Calculated properties

amorphous oxide of In and Ga in the atomic ratio 1:1, O atom (neighbours In at 2.14 Å (which has 5 O), In at 2.19 Å (6 O), In at 2.23 Å (6 O), In at 2.26 Å (6 O); 2.36 Å from the defect) at an O vacancy (charge +2; the missing O was bonded to 2 In and 1 Ga; nearest metals In at 2.1 Å, Ga at 2.5 Å, In at 2.6 Å, In at 3.2 Å and In at 3.3 Å), broadened by 1 eV, energy scale aligned to the experimental peak of ZnO / LAK with a full core hole on r2SCAN geometries (remark: not checked against measurements; a learned potential made the glass; includes a lasting rearrangement of the glass) / O K-edge XAS peak cross-section (1st of 4 peaks): 1.38 Mb / O K-edge XAS peak cross-section (peak 2 of 4): 0.68 Mb / photoabsorption cross-section σ at the 3rd of 4 O K-edge peaks: 0.57 Mb / σ_peak (O K-edge, peak 4 of 4): 0.51 Mb
amorphous multicomponent oxide with In, Ga and Zn cations in a mole ratio of 2:1:1, O atom (of a hydroxyl; neighbours Zn at 2.06 Å (which has 5 O), Ga at 2.08 Å (5 O), In at 2.12 Å (6 O); H at 0.997 Å; 1.0 Å from the defect) at interstitial H (charge +1; as a hydroxyl; nearest metals Zn at 2.5 Å, Ga at 2.5 Å, In at 2.6 Å, Ga at 2.7 Å and In at 2.8 Å), broadened by 1 eV, energy scale aligned to the experimental peak of ZnO / r2SCAN with half a core hole (remark: not checked against measurements; a learned potential made the glass) / σ_peak of the O K-edge absorption (single peak): 1.75 Mb
amorphous multicomponent oxide with In, Ga and Zn cations in a mole ratio of 4:2:3, O atom (neighbours In at 2.08 Å (which has 5 O), In at 2.11 Å (6 O), In at 2.15 Å (5 O)), pristine structure from quench run 2, 1 eV line broadening, absolute energy scale set by the measured peak of ZnO / r2SCAN with half a core hole (remark: not checked against measurements; a learned potential made the glass) / O K-edge XAS peak cross-section (1st of 3 peaks): 1.19 Mb / O K-edge XAS peak cross-section (peak 2 of 3): 0.84 Mb / photoabsorption cross-section σ at the 3rd of 3 O K-edge peaks: 0.53 Mb
amorphous oxide of In and Ga in the atomic ratio 3:1, O atom (neighbours Ga at 1.83 Å (which has 4 O), In at 2.11 Å (5 O), In at 2.19 Å (6 O)), pristine structure from quench run 1, 1 eV line broadening, absolute energy scale set by the measured peak of ZnO / r2SCAN with a full core hole (remark: not checked against measurements; a learned potential made the glass) / O K-edge XAS peak cross-section (1st of 2 peaks): 1.22 Mb / O K-edge XAS peak cross-section (peak 2 of 2): 0.72 Mb
amorphous InGaZnO4, O atom (neighbours Zn at 1.89 Å (which has 4 O), Zn at 1.94 Å (4 O), Ga at 2.01 Å (5 O), In at 2.34 Å (6 O)), defect-free, quenched sample 2, 1 eV broadening, energy scale calibrated to ZnO's measured peak / LAK with a full core hole on r2SCAN geometries (remark: not checked against measurements; a learned potential made the glass) / O K-edge XAS peak cross-section (1st of 3 peaks): 1.14 Mb / O K-edge XAS peak cross-section (peak 2 of 3): 0.68 Mb / photoabsorption cross-section σ at the 3rd of 3 O K-edge peaks: 0.51 Mb
amorphous multicomponent oxide with In, Ga and Zn cations in a mole ratio of 1:3:6, O atom (neighbours Ga at 1.81 Å (which has 4 O), Zn at 2.03 Å (5 O), Zn at 2.03 Å (5 O), In at 2.49 Å (6 O)), pristine structure from quench run 4, 1 eV line broadening, absolute energy scale set by the measured peak of ZnO / LAK with a full core hole on r2SCAN geometries (remark: not checked against measurements; a learned potential made the glass) / O K-edge XAS peak cross-section (1st of 2 peaks): 1.06 Mb / O K-edge XAS peak cross-section (peak 2 of 2): 0.78 Mb
amorphous multicomponent oxide with In, Ga and Zn cations in a mole ratio of 5:1:6, O atom (neighbours Ga at 1.85 Å (which has 4 O), Zn at 2.03 Å (4 O), In at 2.13 Å (5 O); 3.26 Å from the defect) at an O vacancy (charge +2; the missing O was bonded to 3 In; nearest metals In at 2.3 Å, In at 2.5 Å, In at 3.0 Å, In at 3.2 Å and In at 3.3 Å), broadened by 1 eV, energy scale aligned to the experimental peak of ZnO / LAK with a full core hole on r2SCAN geometries (remark: not checked against measurements; a learned potential made the glass; includes a lasting rearrangement of the glass) / O K-edge XAS peak cross-section (1st of 2 peaks): 1.00 Mb / O K-edge XAS peak cross-section (peak 2 of 2): 0.76 Mb
a-In₂O₃, O atom (neighbours In at 2.09 Å (which has 6 O), In at 2.09 Å (5 O), In at 2.23 Å (5 O); 3.59 Å from the defect) at an O vacancy (charge +2; the missing O was bonded to 3 In; nearest metals In at 2.5 Å, In at 2.9 Å, In at 3.2 Å, In at 3.6 Å and In at 3.8 Å), broadened by 1 eV, energy scale aligned to the experimental peak of ZnO / LAK with a full core hole on r2SCAN geometries (remark: not checked against measurements; a learned potential made the glass; includes a lasting rearrangement of the glass) / O K-edge XAS peak cross-section (1st of 4 peaks): 1.07 Mb / O K-edge XAS peak cross-section (peak 2 of 4): 0.60 Mb / photoabsorption cross-section σ at the 3rd of 4 O K-edge peaks: 0.60 Mb / σ_peak (O K-edge, peak 4 of 4): 0.36 Mb
amorphous multicomponent oxide with In, Ga and Zn cations in a mole ratio of 1:3:2, O atom (neighbours Ga at 1.83 Å (which has 4 O), Ga at 1.87 Å (4 O), In at 2.30 Å (6 O)), pristine structure from quench run 3, 1 eV line broadening, absolute energy scale set by the measured peak of ZnO / r2SCAN with a full core hole (remark: not checked against measurements; a learned potential made the glass) / O K-edge XAS peak cross-section (1st of 3 peaks): 1.05 Mb / O K-edge XAS peak cross-section (peak 2 of 3): 1.13 Mb / photoabsorption cross-section σ at the 3rd of 3 O K-edge peaks: 0.64 Mb
amorphous multicomponent oxide with In, Ga and Zn cations in a mole ratio of 10:1:1, O atom (of a hydroxyl; neighbours In at 2.07 Å (which has 6 O), In at 2.26 Å (6 O); H at 0.984 Å; 0.98 Å from the defect) at interstitial H (charge +1; as a hydroxyl; nearest metals Ga at 2.4 Å, In at 2.6 Å, In at 2.9 Å, In at 3.1 Å and In at 3.3 Å), broadened by 1 eV, energy scale aligned to the experimental peak of ZnO / r2SCAN with half a core hole (remark: not checked against measurements; a learned potential made the glass; includes a lasting rearrangement of the glass) / O K-edge XAS peak cross-section (1st of 2 peaks): 0.87 Mb / O K-edge XAS peak cross-section (peak 2 of 2): 1.09 Mb
amorphous oxide of In and Zn in the atomic ratio 1:1, O atom (neighbours In at 2.11 Å (which has 5 O), In at 2.13 Å (6 O), In at 2.22 Å (5 O)), pristine structure from quench run 4, 1 eV line broadening, absolute energy scale set by the measured peak of ZnO / r2SCAN with a full core hole (remark: not checked against measurements; a learned potential made the glass) / O K-edge XAS peak cross-section (1st of 4 peaks): 1.12 Mb / O K-edge XAS peak cross-section (peak 2 of 4): 0.76 Mb / photoabsorption cross-section σ at the 3rd of 4 O K-edge peaks: 0.57 Mb / σ_peak (O K-edge, peak 4 of 4): 0.36 Mb
amorphous multicomponent oxide with In, Ga and Zn cations in a mole ratio of 1:1:4, O atom (neighbours Ga at 1.79 Å (which has 4 O), Zn at 1.93 Å (4 O), Zn at 1.94 Å (4 O); 3.59 Å from the defect) at an O vacancy (charge +2; the missing O was bonded to 1 In, 1 Ga and 2 Zn; nearest metals Ga at 2.0 Å, Zn at 2.1 Å, Zn at 2.6 Å, In at 2.7 Å and Zn at 3.2 Å), broadened by 1 eV, energy scale aligned to the experimental peak of ZnO / r2SCAN with half a core hole (remark: not checked against measurements; a learned potential made the glass; includes a lasting rearrangement of the glass) / O K-edge XAS peak cross-section (1st of 2 peaks): 0.59 Mb / O K-edge XAS peak cross-section (peak 2 of 2): 1.41 Mb
amorphous multicomponent oxide with In, Ga and Zn cations in a mole ratio of 2:1:2, O atom (neighbours Zn at 1.92 Å (which has 4 O), Zn at 2.01 Å (5 O), In at 2.06 Å (4 O), Zn at 2.07 Å (5 O)), pristine structure from quench run 1, 1 eV line broadening, absolute energy scale set by the measured peak of ZnO / LAK with a full core hole on r2SCAN geometries (remark: not checked against measurements; a learned potential made the glass) / O K-edge XAS peak cross-section (1st of 4 peaks): 1.18 Mb / O K-edge XAS peak cross-section (peak 2 of 4): 1.08 Mb / photoabsorption cross-section σ at the 3rd of 4 O K-edge peaks: 0.37 Mb / σ_peak (O K-edge, peak 4 of 4): 0.38 Mb
amorphous multicomponent oxide with In, Ga and Zn cations in a mole ratio of 3:1:2, O atom (neighbours Ga at 1.91 Å (which has 4 O), Zn at 2.00 Å (4 O), Zn at 2.07 Å (4 O), In at 2.27 Å (5 O)), quenched structure 3 without defects, reorganized into a lower-energy form, spectrum broadened by 1 eV, energy scale aligned using the measured ZnO peak / r2SCAN with half a core hole (remark: not checked against measurements; a learned potential made the glass) / O K-edge XAS peak cross-section (1st of 2 peaks): 1.12 Mb / O K-edge XAS peak cross-section (peak 2 of 2): 1.29 Mb
amorphous multicomponent oxide with In, Ga and Zn cations in a mole ratio of 1:1:2, O atom (neighbours Ga at 1.84 Å (which has 4 O), Ga at 1.87 Å (5 O), Zn at 2.02 Å (4 O)), pristine structure from quench run 4, 1 eV line broadening, absolute energy scale set by the measured peak of ZnO / r2SCAN with half a core hole (remark: not checked against measurements; a learned potential made the glass) / O K-edge XAS peak cross-section (1st of 3 peaks): 1.34 Mb / O K-edge XAS peak cross-section (peak 2 of 3): 0.94 Mb / photoabsorption cross-section σ at the 3rd of 3 O K-edge peaks: 0.68 Mb
amorphous In-Ga-Zn oxide (In:Ga:Zn = 4:1:1), O atom (neighbours Ga at 1.84 Å (which has 5 O), In at 2.06 Å (6 O), In at 2.17 Å (6 O)), defect-free, quenched sample 2, 1 eV broadening, energy scale calibrated to ZnO's measured peak / LAK with a full core hole on r2SCAN geometries (remark: not checked against measurements; a learned potential made the glass) / O K-edge XAS peak cross-section (1st of 3 peaks): 0.84 Mb / O K-edge XAS peak cross-section (peak 2 of 3): 0.83 Mb / photoabsorption cross-section σ at the 3rd of 3 O K-edge peaks: 0.34 Mb